Computed values

1. zinc-blende InP, Be_In–P_In, charge -1, Cs symmetry, local vibrational mode: the 2nd highest of 13 found about its light atoms: r²SCAN (remark: further local modes may be missing; the cell may be too small) harmonic wavenumber 458 cm-1, harmonic wavenumber (64-site cell, one k-point) 467 cm-1